Simulation summary

HSE06 hybrid DFT run on tetragonal Lu2O6Te (P42/mnm) finished: magnetic moment = 0.00 μB per atom
r2SCAN meta-GGA run on paramelaconite (Cu4O3) finished: shear modulus = 23 GPa, Young's modulus E = 66 GPa
r2SCAN meta-GGA run on tetragonal AuNbPd6 (P4/mmm), (112) surface finished: γ_surf = 1.64 J m⁻²
r2SCAN meta-GGA run on Co7Pd (Fm-3m) finished: magnetic moment = 1.71 μB per atom
r2SCAN meta-GGA run on Sc3AlSi2 (Immm) finished: bulk modulus B = 97 GPa
r2SCAN meta-GGA run on orthorhombic AsV (Cmcm) finished: TDDFT absorption depth at 30.4 nm = 34.7 nm, TDDFT absorption depth at 58.4 nm = 18.8 nm, TDDFT reflectance at 30.4 nm = 0.13 %, TDDFT reflectance at 58.4 nm = 18.5 %
HSE06 hybrid DFT run on CdNbO3Cl (Pnma) finished: calculated lowest direct bandgap = 5.16 eV
r2SCAN meta-GGA run on cubic Ca3OZn (Pm-3m) finished: shear modulus = 32 GPa, Young's modulus E = 79 GPa
r²SCAN+rVV10 run on orthorhombic O2S (Aea2) finished: D_calc = 2.09 g/cm³, formation energy with respect to competing phases = -32 meV per atom, cohesive energy (E_coh) = 3.99 eV/atom [lab value: O2S (phase not stated): density 1.928 g/cm³ (82 K)]
r²SCAN+rVV10 run on Rb2Sb3Te6 (C2/m) finished: bulk modulus B = 24 GPa
HSE06 hybrid DFT run on HfTiInN (P-3m1) finished: calculated VBM–CBM gap = 0.00 eV
r²SCAN+U run on monoclinic Cd2Mn3O8 (C2/m) (remark: the magnetic order is undecided) finished: magnetic moment = 0.69 μB per atom
r²SCAN+rVV10 run on skippenite (Bi2TeSe2) (R-3m), (0001) surface finished: γ_surf = 0.16 J m⁻²
Boltzmann equation in r²SCAN run on trigonal Ir2O6Y (P-31m) (remark: without scattering by spins) finished: κL,max/κL,min (r2SCAN, 300 K) = 1.59, lattice thermal conductivity along the least conductive direction at 300 K (r2SCAN) = 7.09 W/m-K, Tr(κL)/3 at 300 K from DFT (r2SCAN) and the Boltzmann transport equation = 9.89 W/m-K
r2SCAN meta-GGA run on monoclinic Hg2Mg3Se5 (C2) finished: maximum electromechanical coupling coefficient k_t² = 1.0 %, piezoelectric charge coefficient d33 along the direction of its maximum = 6.0 pC/N, e33,max = 0.27 C/m², highest e31,f of a substrate-clamped film = 0.26 C/m², maximum longitudinal piezoelectric voltage coefficient = 60.4 mV m/N, highest thin-film figure of merit for energy harvesting (e31,f²/ε) = 0.7 GPa
the Boltzmann equation for a metal (on r²SCAN's electron-phonon coupling, with PBEsol's spin-orbit correction) run on orthorhombic Ge2Pt (Pnnm) finished: electron MFP at 300 K (r²SCAN, incl. SOC correction if any) = 6.9 nm, ρph(300 K) from r2SCAN with any SOC correction = 31.24 μΩ-cm, r2SCAN square-wire resistivity ρ (w = 8 nm, T = 300 K, any SOC correction included) = 35.3 μΩ-cm, Drude transport lifetime τtr at T = 300 K = 10.1 fs, resistivity anisotropy ρ_max/ρ_min (r2SCAN, with any spin-orbit correction) = 2.26, minimum over directions of the phonon-limited resistivity ρ at 300 K (r2SCAN, with SOC correction if any) = 21.14 μΩ-cm